crystal & case & theory & remark & total net Bader charge summed over the adsorbate atoms [e] & change in work function due to adsorption [eV] & wavenumber of the stiffest harmonic adsorbate mode [cm-1] \\
\hline
BH2 on the (110) surface of molybdenum precovered with 10.7 fluorine atoms per nm² & supercell area of 1.12 nm² & rev-vdW-DF2 & the layer rearranges into a higher form than its reference, and a lower one may exist; the layer has a lower arrangement that the search missed & -0.62 & 0.24 & 2369 \\